When a neutral Mg interstitial in BaMgAg (I4/mmm) (30-atom cell) is calculated with HSEsol, the mean density of states in a window of roughly ±0.4 eV centred on E_F is 0.650 states/eV per atom.
When the (10-10) surface of Ca6PdBi2 (P-62m) (21.7 Å film) is calculated with BEEF-vdW (remark: doubtful: it includes the strain energy of another functional's geometry), the surface energy σ is 0.52 J m⁻².
When Sn2Ge2Si3C (Pm) is calculated with PBEsol, the formation energy per atom is 0.36 eV per atom.
We ran r²SCAN on the (101) surface of Ti3MoRu2 (P4/mmm) (11.6 Å film) and found that its work function is 3.77 eV.
When a substitutional Rh impurity at the Bi site (RhBi) (site 2 of 2) in Bi2O4Sr (C2/m) (1 in 8) is calculated with RS-DDH, the calculated largest energy gap near the Fermi level is 2.836 eV, the calculated energy of the lowest unoccupied state relative to the highest occupied state is 2.836 eV, the total spin magnetic moment of the cell is 2 μ_B and the maximum local spin moment is 1.111 μ_B.
When the AsClNbO5Rb (100) surface (P4/nmm) (10.0 Å film) is calculated with r²SCAN, the surface energy σ is 0.52 J m⁻².
We ran HSE06 on a substitutional As impurity at the N site (AsN) (next to 3 Ca, 2 Hf and 1 Zr) in Ca3HfN6Zr2 (C2/m) (1 in 18) and found that its calculated largest energy gap near the Fermi level is 1.047 eV and its calculated energy of the lowest unoccupied state relative to the highest occupied state is 1.047 eV.
We ran PBEsol on the Al5Ga (10-10) surface (P-3m1) (4.9 Å film) and found that its work function is 4.17 eV.
When MgSn9Y2 (P4/mmm) is calculated with LAK, the mean density of states in a window of roughly ±0.4 eV centred on E_F is 0.418 states/eV per atom.
We ran r2SCAN+SOC on a neutral Ti-on-W antisite in TiWP2 (P-3m1) (36-atom cell, from the pure elements) and found that its ΔE_f is -1.69 eV.
When neutral As on the Co site (AsCo) in AsCoS (Pmn21) (24-atom cell) is calculated with PBEsol+DMFT, the largest paramagnetic-state d-shell local moment at long times is 0.153 μ_B and the maximum instantaneous local moment of a d shell is 1.322 μ_B.
When the HfN6Y5 (010) surface (C2/m) (10.1 Å film) is calculated with r²SCAN, the calculated VBM–CBM gap is 0.00 eV.
When the FeNb8 (001) surface (Fmmm) (13.6 Å film) is calculated with HSE06, the work function is 4.74 eV.
When a substitutional Bi impurity at the Mg site (BiMg) in In3Mg2S8Ti (R-3m) (1 in 4) is calculated with PBEsol, the mean density of states in a window of roughly ±0.4 eV centred on E_F is 0.315 states/eV per atom, the spin polarization near the Fermi level is 49.05 %, the total spin magnetic moment of the cell is 2.568 μ_B and the maximum local spin moment is 0.830 μ_B.
We ran PBEsol on the (110) surface of Sr4Cu2Al3 (C2/m) (11.7 Å film) and found that its mean density of states in a window of roughly ±0.2 eV centred on E_F is 0.736 states/eV per atom.
When a substitutional I impurity at the Se site (ISe) (next to 3 Ag, 1 Bi and 2 Sb) in Ag2BiSbSe4 (Imma) (1 in 16) is calculated with rev-vdW-DF2 (remark: doubtful: it includes the strain energy of another functional's geometry), the substitution energy E_sub is 0.20 eV.
We ran MS1 on Sc6As4TeS (C2/m) and found that its calculated VBM–CBM gap is 0.00 eV.
We ran r²SCAN on Ruddlesden-Popper Fe2O6Sr3 (remark: not the ground state) and found that its mean density of states in a window of roughly ±0.4 eV centred on E_F is 0.160 states/eV per atom, its spin polarization near the Fermi level is -47.96 % and its maximum local spin moment is 3.775 μ_B.
When Nb3TaZn12 (P-6m2) is calculated with SevenNet-l3i5 (machine-learned potential), the formation energy per atom is 0.00 eV per atom.
We ran r²SCAN on the GaLa6Sn2 (10-10) surface (P-62m) (14.1 Å film) and found that its average nearest-neighbor distance ⟨d_NN⟩ is 3.202 Å, its slab thickness between the outermost nuclei is 12.36 Å and its shortest interatomic contact is 3.096 Å.
When a substitutional Fe impurity at the Ni site (FeNi) in GaLa2Ni2 (P4/mbm) (1 in 12) is calculated with r²SCAN, the mean density of states in a window of roughly ±0.4 eV centred on E_F is 0.709 states/eV per atom.
We ran optPBE-vdW on AlAuCu (Ama2) (remark: doubtful) and found that its mean density of states in a window of roughly ±0.4 eV centred on E_F is 0.258 states/eV per atom.
We ran PBEsol on BrCl5KNa2Y (P1) and found that its formation energy per atom is -2.07 eV per atom.
We ran HSE12s on a slab model of the (110) surface of PdPt8 (about 12 Å thick ({100} on the underlying cubic axes)) and found that its calculated VBM–CBM gap is 0.00 eV.